Calculated properties

vdW-DF-C09 predicts that the cadmium mercury zinc telluride Cd2HgZn3Te6 (space group P3m1) has a ΔEf of -0.2 eV atom⁻¹.
PET-MAD-S 1.6 (machine-learned potential) gives In3GaTeS3 (space group Pm) a shear modulus (VRH average) of 17.13 GPa, a polycrystalline Young's modulus (Hill) of 41.98 GPa, a ν_VRH of 0.225, a longitudinal wave velocity of the polycrystalline aggregate of 3.079 km/s, a transverse sound velocity vt of the polycrystalline aggregate of 1.833 km/s and a Debye temperature (elastic) of 204.0 K.
Measurements on Sn (α (gray tin), Fd-3m) find a band gap of 0.0 eV (zero-gap). PBEsol+D3 gives hexagonal diamond tin a theoretical band gap Eg of 0.0 eV.
r2SCAN gives SrAgSCl (space group P4/nmm) (uniaxial [001] strain of -1.2%) (remark: without LO-TO splitting) a maximum zone-center phonon frequency (no LO-TO splitting) of 270 1/cm.